compound  space group  system  theory  remark  result
CoAl (cobalt aluminide)  Pm-3m  stretched along [110], otherwise unconstrained  r²SCAN  run without spin, though a magnetic state lies lower at the highest stress; past the first instability in r2SCAN  true tensile stress σ at ε = 27.5% 40.0 GPa; true tensile stress σ at ε = 30% 39.4 GPa
W (tungsten)  Im-3m  periodically ordered alloy containing 1 Pd_W per 16 W lattice sites, uncharged W15Pd ordered cell, symmetry Pm-3m, pulled along [100] under uniaxial stress  GGA-PBEsol  -  true tensile stress σ at ε = 1% 3.34 GPa; true tensile stress σ at ε = 2.5% 7.86 GPa; true tensile stress σ at ε = 5% 14.3 GPa; true tensile stress σ at ε = 7.5% 19.0 GPa; true tensile stress σ at ε = 10% 21.4 GPa; true tensile stress σ at ε = 12.5% 21.9 GPa
Ga2O3 (gallium oxide)  C2/m  β-Ga2O3 structure, b < c < a, β = 104°, uniaxial strain perpendicular to (010), in-plane lattice parameters fixed  GGA-PBEsol  past the first instability in r2SCAN  true tensile stress σ at ε = 24% 31.3 GPa
CoFe (equiatomic iron-cobalt)  Pm-3m  stretched along [111], otherwise unconstrained  RPBE  -  true tensile stress σ at ε = 15% 22.6 GPa; true tensile stress σ at ε = 17.5% 23.8 GPa
TaSi2 (tantalum disilicide)  P6222  C40 structure, uniaxial tension along [0001], all other stress components relaxed  RPBE  -  true tensile stress σ at ε = 1% 3.83 GPa; true tensile stress σ at ε = 2.5% 8.95 GPa; true tensile stress σ at ε = 5% 15.8 GPa; true tensile stress σ at ε = 7.5% 20.9 GPa; true tensile stress σ at ε = 10% 25.5 GPa; true tensile stress σ at ε = 12.5% 29.2 GPa
TaAl3 (tantalum trialuminide)  I4/mmm  TiAl3-type (D022) structure, pulled in tension along [001] under a constant hydrostatic pressure of 8 GPa, other stresses allowed to relax, with stress and strain zeroed at the pressurized state  r²SCAN  -  true tensile stress σ at ε = 1% 3.21 GPa; true tensile stress σ at ε = 2.5% 7.82 GPa; true tensile stress σ at ε = 5% 14.9 GPa; true tensile stress σ at ε = 7.5% 21.3 GPa; true tensile stress σ at ε = 10% 26.8 GPa; true tensile stress σ at ε = 12.5% 31.3 GPa
W5Si3 (pentatungsten trisilicide)  I4/mcm  W5Si3-type phase, stretched in the [001] direction under uniaxial stress conditions  r²SCAN  -  true tensile stress σ at ε = 1% 3.54 GPa; true tensile stress σ at ε = 2.5% 7.94 GPa; true tensile stress σ at ε = 5% 13.7 GPa
CdTe (cadmium telluride)  F-43m  strained along the (100) plane normal, no lateral cell relaxation  RPBE  past the first instability in r2SCAN  true tensile stress σ at ε = 27% 7.41 GPa; true tensile stress σ at ε = 30% 7.81 GPa; true tensile stress σ at ε = 33% 8.13 GPa; true tensile stress σ at ε = 36% 8.39 GPa; true tensile stress σ at ε = 39% 8.58 GPa; true tensile stress σ at ε = 42% 8.70 GPa